DFT results

Formula; Method; Remark; Density ρ [g/cc]; Tensile modulus [GPa]; Mean cation coordination number; Bond length averaged over all bonds [Å]; Formation energy per atom (E_form) [eV per atom]
amorphous Si53Al29Ca13Ti5 oxide; r2SCAN+rVV10; a learned potential made the glass; 2.669; 80.486; 4.426; 1.842; -3.106